DFT results

[r2SCAN ΔSCF on r2SCAN+rVV10 geometries] bare cubic TaN(100), distorted, surface Ta atom (bonded to 5 N, and to O of the adsorbate; 0.5 Å below the adsorbate-free surface's top heavy atom; one of 2 alike) beside the adsorbed product of the step MoO2Cl2 → MoO2Cl* + Cl*, coverage 0.65 per nm² (remark: its lab check passed, but had no case like this; the thin slab distorts; the surface is metastable, as it has a lower form; the program warned about the relaxation's electronic state; the slab is probably too thin, so it may be 0.4 eV off; the product may have lower forms): binding energy offset of the tantalum 4f7/2 photoemission peak from the substrate's own peak = 0.30 eV, Ta 4f7/2 initial-state shift vs. the substrate line = 0.08 eV, final-state relaxation term in BE(Ta 4f7/2) − BE(substrate Ta 4f7/2) = 0.22 eV
[r2SCAN ΔSCF on r2SCAN+rVV10 geometries] amorphous Ta2O5 with a surface OH density of 4.7 nm⁻², Ta atom (in C8H24N4Ta; bonded to 4 N, and to 2 O of the surface) of the adsorbed product of the step O-H* + Ta(NMe2)5 → O-Ta(NMe2)4* + HNMe2, adsorbed at a surface density of 0.79 × 10¹⁴ per cm² (remark: not checked against measurements; one small patch, and a learned potential made the glass; the surface is metastable, as it has a lower form; the product may have lower forms; less sure for a transition metal in a compound): core-level shift ΔEB of Ta 4f7/2 referenced to Ta bonded to 5 N in isolated PDMAT molecules = -0.01 eV, initial-state part of the Ta 4f7/2 shift (relative to Ta bonded to 5 N in gaseous Ta(NMe2)5) = 0.89 eV, final-state (screening) part of the Ta 4f7/2 shift (relative to Ta bonded to 5 N in gaseous Ta(NMe2)5) = -0.90 eV